Relaxed structures from a DFT study of S on C's site at the C core of the Lomer edge dislocation in SiC (F-43m)

They can include metastable forms and reference structures, such as a clean host or a free molecule. Learned potentials proposed many of the starting structures, and made any amorphous part.

The defect in the dipole's cell (C279SSi280), relaxed in r2SCAN:
560
Lattice="15.3561 -15.482 -1.5404 15.3562 15.482 1.5401 0 0 12.3218" pbc="T T T"
Si 15.311 -13.82 0.001
C 13.915 -12.65 0.001
C 16.964 -12.728 0
Si 18.819 -9.457 0
Si 15.744 -9.399 0
Si 12.736 -9.317 0
Si 9.728 -9.202 0
C 20.424 -8.371 0
C 14.275 -8.264 0
C 17.31 -8.309 0
C 8.187 -8.191 0
C 11.27 -8.204 0
Si 6.649 -5.159 0
Si 9.726 -5.159 0
Si 12.734 -5.07 0
Si 21.715 -5.079 0
Si 25.371 -5.081 0.001
Si 15.724 -4.989 0
Si 18.783 -4.964 0
C 8.188 -4.175 0
C 5.179 -4.056 0.001
C 11.197 -4.057 0
C 14.163 -3.905 0
C 17.206 -3.858 0
C 20.309 -3.803 0
C 26.778 -3.802 0
S 23.544 -3.668 -0.001
Si 7.038 -1.038 0
Si 9.339 -1.038 0
Si 4.175 -0.678 0.001
Si 12.203 -0.678 0
Si 1.121 -0.583 0.001
Si 15.256 -0.583 0
Si 18.361 -0.516 0
Si 28.726 -0.515 0
Si 21.541 -0.347 0
Si 25.542 -0.345 0
C 15.064 -14.906 1.541
Si 14.072 -11.562 1.541
Si 17.118 -11.636 1.541
C 18.754 -10.569 1.542
C 15.662 -10.49 1.541
C 12.677 -10.371 1.541
Si 8.187 -7.179 1.54
Si 11.272 -7.183 1.541
Si 14.285 -7.195 1.541
Si 17.315 -7.199 1.543
C 6.64 -6.173 1.541
C 9.734 -6.173 1.54
C 12.777 -6.116 1.541
C 15.785 -6.083 1.54
C 18.858 -6.083 1.544
Si 8.188 -3.172 1.541
Si 5.25 -3.015 1.541
Si 11.126 -3.014 1.541
Si 14.044 -2.82 1.541
Si 17.097 -2.756 1.544
Si 20.249 -2.662 1.549
Si 26.836 -2.663 1.549
C 6.771 -2.047 1.541
C 9.604 -2.047 1.541
C 3.928 -1.758 1.541
C 12.449 -1.758 1.541
C 15.47 -1.67 1.541
C 18.568 -1.612 1.542
C 28.521 -1.611 1.542
Si 6.232 1.432 1.541
Si 10.146 1.431 1.541
Si 3.044 1.595 1.541
Si 13.333 1.595 1.54
Si 16.42 1.662 1.541
Si 19.435 1.767 1.542
Si 27.65 1.767 1.542
Si 22.253 2.095 1.542
Si 24.831 2.096 1.542
C 8.187 2.404 1.541
C 4.776 2.651 1.541
C 11.6 2.651 1.54
C 14.768 2.754 1.54
C 17.816 2.832 1.541
C 20.7 3.054 1.541
C 26.386 3.054 1.541
C 23.543 3.33 1.541
Si 6.617 5.928 1.541
Si 9.758 5.927 1.541
Si 12.913 6.024 1.54
Si 15.987 6.082 1.54
Si 18.993 6.164 1.541
Si 22.001 6.28 1.541
C 8.188 7.098 1.541
C 11.308 7.112 1.541
C 14.421 7.173 1.541
C 17.455 7.218 1.54
C 20.46 7.278 1.541
Si 18.998 10.412 1.541
Si 12.948 10.518 1.54
Si 16.008 10.492 1.541
C 14.527 11.624 1.541
C 17.569 11.578 1.541
Si 20.406 -7.237 1.552
C 21.969 -6.072 1.56
C 21.765 -1.45 1.558
C 25.322 -1.449 1.558
Si 23.541 -2.299 1.8
Si 15.312 -13.819 3.082
C 16.965 -12.728 3.082
C 13.917 -12.648 3.082
Si 18.82 -9.455 3.085
Si 15.745 -9.399 3.082
Si 12.737 -9.316 3.081
Si 9.729 -9.201 3.081
C 20.425 -8.37 3.088
C 14.276 -8.263 3.081
C 17.311 -8.31 3.082
C 8.187 -8.191 3.081
C 11.271 -8.204 3.081
Si 6.649 -5.159 3.081
Si 9.727 -5.159 3.081
Si 12.736 -5.069 3.081
Si 15.734 -4.989 3.081
Si 18.817 -4.953 3.084
Si 21.96 -4.886 3.091
Si 25.125 -4.886 3.091
C 8.188 -4.175 3.081
C 5.177 -4.057 3.081
C 11.198 -4.057 3.081
C 14.167 -3.905 3.081
C 17.218 -3.861 3.081
C 20.341 -3.792 3.081
C 26.746 -3.792 3.082
C 23.543 -3.693 3.1
Si 7.038 -1.038 3.081
Si 9.339 -1.038 3.081
Si 4.175 -0.678 3.081
Si 12.202 -0.677 3.081
Si 1.123 -0.583 3.082
Si 15.255 -0.583 3.082
Si 18.355 -0.515 3.084
Si 28.733 -0.513 3.084
Si 21.53 -0.338 3.104
Si 25.555 -0.336 3.104
C 5.894 0.375 3.081
C 10.482 0.375 3.081
C 2.795 0.513 3.081
C 13.581 0.514 3.081
C 16.668 0.576 3.081
C 19.756 0.683 3.085
C 27.331 0.683 3.086
C 22.723 1.079 3.084
C 24.363 1.08 3.084
Si 8.188 3.57 3.082
Si 4.904 3.755 3.082
Si 11.473 3.755 3.081
Si 14.613 3.846 3.082
Si 17.657 3.919 3.081
Si 20.608 4.105 3.082
Si 26.478 4.106 3.081
Si 23.542 4.295 3.082
C 6.594 4.775 3.082
C 9.78 4.774 3.082
C 12.977 4.914 3.082
C 16.068 4.992 3.081
C 19.053 5.111 3.081
C 22.012 5.275 3.081
C 25.074 5.275 3.081
Si 8.188 8.25 3.083
Si 11.325 8.244 3.093
Si 14.416 8.282 3.084
Si 17.446 8.286 3.081
Si 20.458 8.298 3.081
C 9.762 9.41 3.101
C 12.873 9.4 3.084
C 15.946 9.4 3.081
C 18.953 9.366 3.081
Si 14.635 12.725 3.084
Si 17.689 12.662 3.081
C 16.263 13.812 3.081
C 15.065 -14.905 4.621
Si 14.074 -11.561 4.622
Si 17.12 -11.635 4.622
C 18.756 -10.568 4.624
C 15.663 -10.49 4.622
C 12.678 -10.37 4.621
Si 8.187 -7.179 4.621
Si 11.273 -7.183 4.621
Si 14.288 -7.194 4.621
Si 17.324 -7.194 4.621
Si 20.432 -7.207 4.625
Si 23.544 -7.209 4.62
C 6.64 -6.173 4.621
C 9.735 -6.173 4.621
C 12.779 -6.116 4.621
C 15.79 -6.082 4.621
C 18.868 -6.079 4.621
C 21.987 -6.041 4.621
Si 8.188 -3.173 4.621
Si 5.25 -3.015 4.621
Si 11.126 -3.015 4.621
Si 14.044 -2.82 4.621
Si 17.098 -2.756 4.621
Si 20.253 -2.66 4.628
Si 26.833 -2.661 4.627
Si 23.541 -2.515 4.641
C 6.771 -2.048 4.621
C 9.605 -2.048 4.621
C 3.928 -1.758 4.621
C 12.449 -1.759 4.621
C 15.469 -1.671 4.621
C 18.564 -1.611 4.621
C 28.526 -1.61 4.621
C 21.767 -1.473 4.627
C 25.321 -1.472 4.627
Si 6.233 1.432 4.622
Si 10.146 1.432 4.621
Si 3.045 1.595 4.622
Si 13.332 1.596 4.622
Si 16.419 1.663 4.622
Si 19.432 1.769 4.625
Si 27.653 1.769 4.625
Si 22.253 2.096 4.625
Si 24.831 2.097 4.625
C 8.187 2.404 4.622
C 4.777 2.651 4.622
C 11.599 2.652 4.622
C 14.767 2.755 4.622
C 17.814 2.834 4.622
C 20.7 3.055 4.622
C 26.387 3.055 4.622
C 23.543 3.332 4.623
Si 6.621 5.931 4.623
Si 9.755 5.931 4.623
Si 12.911 6.026 4.625
Si 15.985 6.083 4.622
Si 18.993 6.165 4.621
Si 22.001 6.281 4.621
C 8.188 7.101 4.622
C 11.307 7.112 4.629
C 14.42 7.173 4.622
C 17.454 7.219 4.621
C 20.459 7.279 4.621
Si 18.995 10.412 4.621
Si 12.914 10.528 4.624
Si 15.998 10.493 4.621
C 14.514 11.622 4.621
C 17.565 11.577 4.621
Si 15.312 -13.82 6.161
C 16.965 -12.728 6.161
C 13.917 -12.649 6.161
Si 15.747 -9.397 6.162
Si 18.826 -9.448 6.161
Si 12.738 -9.316 6.161
Si 9.729 -9.201 6.162
C 20.432 -8.36 6.161
C 14.278 -8.263 6.161
C 17.314 -8.307 6.161
C 8.187 -8.19 6.162
C 11.271 -8.203 6.162
Si 6.648 -5.159 6.161
Si 9.727 -5.159 6.161
Si 12.737 -5.069 6.161
Si 15.734 -4.988 6.161
Si 18.823 -4.952 6.161
Si 21.962 -4.885 6.161
Si 25.123 -4.885 6.161
C 8.188 -4.175 6.161
C 5.177 -4.057 6.161
C 11.198 -4.057 6.161
C 14.167 -3.906 6.161
C 17.219 -3.86 6.161
C 20.341 -3.794 6.161
C 26.746 -3.793 6.161
C 23.543 -3.693 6.161
Si 7.038 -1.039 6.161
Si 9.339 -1.039 6.161
Si 4.176 -0.678 6.161
Si 12.202 -0.678 6.161
Si 1.123 -0.583 6.161
Si 15.254 -0.583 6.161
Si 18.357 -0.514 6.161
Si 28.731 -0.513 6.161
Si 21.541 -0.358 6.161
Si 25.544 -0.357 6.161
C 5.895 0.375 6.162
C 10.482 0.375 6.161
C 2.796 0.513 6.162
C 13.581 0.514 6.161
C 16.668 0.576 6.161
C 19.758 0.682 6.161
C 27.33 0.682 6.161
C 22.723 1.074 6.161
C 24.363 1.075 6.161
Si 8.188 3.571 6.162
Si 4.905 3.756 6.162
Si 11.472 3.756 6.162
Si 14.611 3.846 6.162
Si 17.656 3.92 6.162
Si 20.607 4.106 6.161
Si 26.478 4.107 6.161
Si 23.542 4.298 6.161
C 6.595 4.776 6.163
C 9.779 4.776 6.163
C 12.975 4.914 6.163
C 16.067 4.993 6.162
C 19.052 5.112 6.161
C 22.011 5.277 6.161
C 25.074 5.277 6.161
Si 11.299 8.274 6.165
Si 14.407 8.287 6.161
Si 17.443 8.287 6.162
Si 20.457 8.299 6.161
C 9.744 9.442 6.162
C 12.863 9.404 6.162
C 15.941 9.4 6.161
C 18.952 9.366 6.161
Si 14.633 12.725 6.162
Si 17.689 12.661 6.162
C 16.264 13.812 6.162
C 15.064 -14.906 7.702
Si 14.073 -11.562 7.701
Si 17.119 -11.636 7.701
C 18.755 -10.568 7.699
C 15.663 -10.49 7.701
C 12.677 -10.371 7.701
Si 8.187 -7.179 7.702
Si 11.273 -7.183 7.702
Si 14.288 -7.194 7.701
Si 17.324 -7.194 7.702
Si 20.432 -7.207 7.698
Si 23.544 -7.209 7.702
C 6.64 -6.173 7.702
C 9.735 -6.173 7.702
C 12.779 -6.116 7.702
C 15.789 -6.082 7.701
C 18.868 -6.079 7.701
C 21.987 -6.041 7.701
Si 8.188 -3.173 7.702
Si 5.25 -3.015 7.702
Si 11.126 -3.015 7.701
Si 14.044 -2.82 7.701
Si 17.098 -2.756 7.701
Si 20.253 -2.66 7.695
Si 26.833 -2.661 7.695
Si 23.541 -2.514 7.682
C 6.771 -2.048 7.702
C 9.605 -2.048 7.701
C 3.928 -1.758 7.702
C 12.449 -1.759 7.701
C 15.469 -1.671 7.701
C 18.564 -1.611 7.701
C 28.526 -1.61 7.701
C 21.767 -1.473 7.695
C 25.321 -1.472 7.696
Si 6.233 1.432 7.702
Si 10.145 1.431 7.701
Si 3.045 1.595 7.702
Si 13.332 1.595 7.701
Si 16.419 1.663 7.701
Si 19.432 1.769 7.698
Si 27.653 1.769 7.698
Si 22.253 2.096 7.698
Si 24.831 2.097 7.698
C 8.187 2.404 7.702
C 4.777 2.651 7.702
C 11.599 2.651 7.701
C 14.767 2.754 7.701
C 17.814 2.834 7.701
C 20.699 3.055 7.701
C 26.387 3.055 7.7
C 23.543 3.332 7.7
Si 6.622 5.939 7.702
Si 9.754 5.938 7.702
Si 12.905 6.033 7.701
Si 15.983 6.084 7.702
Si 18.992 6.166 7.702
Si 22 6.281 7.702
C 8.188 7.106 7.702
C 11.299 7.123 7.702
C 14.416 7.176 7.702
C 17.453 7.22 7.702
C 20.459 7.279 7.702
Si 18.995 10.412 7.702
Si 12.908 10.53 7.702
Si 15.997 10.493 7.702
C 14.513 11.622 7.702
C 17.564 11.577 7.702
Si 15.311 -13.82 9.241
C 13.915 -12.65 9.241
C 16.964 -12.728 9.241
Si 18.82 -9.455 9.238
Si 15.744 -9.399 9.241
Si 12.737 -9.316 9.241
Si 9.728 -9.202 9.242
C 20.425 -8.37 9.234
C 14.276 -8.264 9.242
C 17.311 -8.31 9.24
C 8.187 -8.191 9.242
C 11.27 -8.204 9.242
Si 6.649 -5.159 9.242
Si 9.727 -5.158 9.242
Si 12.736 -5.069 9.242
Si 15.733 -4.989 9.241
Si 18.817 -4.953 9.239
Si 21.96 -4.886 9.232
Si 25.125 -4.886 9.231
C 8.188 -4.175 9.242
C 5.177 -4.057 9.242
C 11.198 -4.057 9.242
C 14.167 -3.905 9.242
C 17.218 -3.861 9.241
C 20.341 -3.792 9.241
C 26.746 -3.792 9.241
C 23.543 -3.694 9.222
Si 7.038 -1.039 9.242
Si 9.339 -1.039 9.242
Si 4.176 -0.678 9.242
Si 12.202 -0.678 9.241
Si 1.123 -0.583 9.241
Si 15.255 -0.583 9.241
Si 18.354 -0.515 9.238
Si 28.733 -0.514 9.239
Si 21.531 -0.338 9.219
Si 25.555 -0.336 9.219
C 5.894 0.375 9.242
C 10.482 0.375 9.242
C 2.795 0.513 9.242
C 13.581 0.513 9.241
C 16.668 0.576 9.241
C 19.756 0.683 9.237
C 27.332 0.683 9.237
C 22.724 1.079 9.238
C 24.363 1.08 9.238
Si 8.188 3.571 9.241
Si 4.905 3.756 9.241
Si 11.472 3.756 9.24
Si 14.612 3.846 9.24
Si 17.656 3.919 9.241
Si 20.607 4.105 9.241
Si 26.478 4.106 9.241
Si 23.542 4.296 9.241
C 6.595 4.776 9.241
C 9.779 4.776 9.24
C 12.976 4.914 9.239
C 16.068 4.992 9.241
C 19.052 5.111 9.242
C 22.012 5.275 9.242
C 25.074 5.275 9.241
Si 11.299 8.274 9.238
Si 14.407 8.287 9.242
Si 17.443 8.287 9.242
Si 20.457 8.299 9.242
C 9.744 9.442 9.241
C 12.863 9.404 9.242
C 15.941 9.4 9.242
C 18.952 9.366 9.242
Si 14.634 12.725 9.241
Si 17.689 12.661 9.241
C 16.264 13.812 9.241
Si 23.54 -2.298 10.52
C 15.061 -14.907 10.782
Si 14.072 -11.563 10.782
Si 17.118 -11.636 10.781
C 18.754 -10.569 10.781
C 15.661 -10.491 10.782
C 12.677 -10.372 10.782
Si 8.187 -7.179 10.782
Si 11.272 -7.183 10.782
Si 14.285 -7.195 10.782
Si 17.315 -7.199 10.779
Si 20.406 -7.237 10.77
C 6.64 -6.173 10.782
C 9.734 -6.173 10.782
C 12.777 -6.116 10.782
C 15.785 -6.083 10.782
C 18.858 -6.083 10.778
C 21.969 -6.072 10.763
Si 8.188 -3.172 10.782
Si 5.25 -3.015 10.782
Si 11.126 -3.014 10.782
Si 14.044 -2.82 10.782
Si 17.097 -2.755 10.779
Si 20.249 -2.661 10.774
Si 26.836 -2.663 10.773
C 6.771 -2.047 10.782
C 9.604 -2.047 10.782
C 3.928 -1.758 10.782
C 12.449 -1.758 10.782
C 15.47 -1.67 10.782
C 18.568 -1.612 10.78
C 28.521 -1.611 10.781
C 21.765 -1.45 10.765
C 25.322 -1.449 10.765
Si 6.233 1.432 10.782
Si 10.146 1.431 10.782
Si 3.044 1.595 10.782
Si 13.332 1.595 10.781
Si 16.42 1.662 10.781
Si 19.435 1.767 10.78
Si 27.65 1.767 10.781
Si 22.253 2.095 10.78
Si 24.831 2.096 10.78
C 8.187 2.404 10.782
C 4.776 2.651 10.782
C 11.6 2.652 10.781
C 14.768 2.754 10.781
C 17.816 2.832 10.781
C 20.7 3.054 10.781
C 26.386 3.054 10.781
C 23.543 3.33 10.781
Si 6.62 5.932 10.78
Si 9.755 5.931 10.78
Si 12.911 6.026 10.778
Si 15.986 6.082 10.781
Si 18.993 6.165 10.782
Si 22.001 6.28 10.782
C 8.188 7.101 10.781
C 11.307 7.112 10.774
C 14.42 7.173 10.78
C 17.454 7.219 10.782
C 20.46 7.278 10.782
Si 18.995 10.412 10.782
Si 12.913 10.528 10.779
Si 15.998 10.493 10.782
C 14.514 11.622 10.782
C 17.565 11.577 10.782
C 5.894 0.375 12.322
C 10.482 0.375 12.322
C 2.794 0.513 12.322
C 13.582 0.513 12.322
C 16.671 0.575 12.322
C 19.762 0.68 12.322
C 27.324 0.68 12.322
C 22.724 1.077 12.322
C 24.361 1.078 12.322
Si 8.188 3.57 12.321
Si 4.903 3.755 12.322
Si 11.473 3.755 12.322
Si 14.613 3.845 12.321
Si 17.658 3.918 12.322
Si 20.608 4.104 12.322
Si 26.477 4.105 12.322
Si 23.542 4.295 12.322
C 6.594 4.774 12.321
C 9.78 4.774 12.321
C 12.977 4.914 12.32
C 16.069 4.992 12.322
C 19.053 5.11 12.322
C 22.012 5.274 12.322
C 25.074 5.275 12.322
Si 8.187 8.25 12.32
Si 11.325 8.244 12.311
Si 14.416 8.282 12.319
Si 17.446 8.286 12.322
Si 20.459 8.298 12.322
C 9.762 9.41 12.303
C 12.873 9.4 12.319
C 15.946 9.4 12.322
C 18.953 9.366 12.322
Si 14.635 12.725 12.319
Si 17.689 12.662 12.322
C 16.263 13.812 12.322
